Simulation summary

Crystal; System; Method; Remark; Result
Si(100)-(2×1):H with one H on each dimer atom; "etch step (*Ge)(*Si)(*SiH)SiF + HF(g) + H2O(g) → (*Ge)(*Si)SiF2 + *SiH2 + H2O(g) (HF breaking the Si-Si dimer bond, with H2O as the proton's relay; Ge in place of one of the site's Si neighbours), simulation cell with a 1.18 nm² cross-section parallel to the surface"; transition-state theory on HSE06-D3(BJ)//r²SCAN+rVV10; r2SCAN+rVV10 missed its lab check on barriers; "log10(k/s⁻¹) from the adsorbed state at 25 °C -5.8; log10(k/s⁻¹) from the adsorbed state at 250 °C 1.4; log10(k/s⁻¹) from the adsorbed state at 600 °C 5.2"
silanol-terminated SiO2(101) in the α-cristobalite structure, α_OH = 4.9 OH/nm² (single silanols only); "reaction O-MoCl2(OH)2* + H2O → O-MoCl(OH)3* + HCl (co-reactant's ligand exchange; following O-H* + MoCl5 → O-MoCl4* + HCl and then O-MoCl4* + H2O → O-MoCl3(OH)* + HCl and then O-MoCl3(OH)* + H2O → O-MoCl2(OH)2* + HCl; the grafted Mo is bonded to one O of the surface), cell cross-section 1.63 nm² parallel to the surface"; transition-state theory on HSE06-D3(BJ)//r²SCAN+rVV10; "r2SCAN+rVV10 missed its lab check on barriers; a lower path may exist; other bonds change too; the products lie above the transition state"; "log10(k/s⁻¹) from the adsorbed state at 300 °C 7.2; log10(k/s⁻¹) from the adsorbed state at 400 °C 8.0"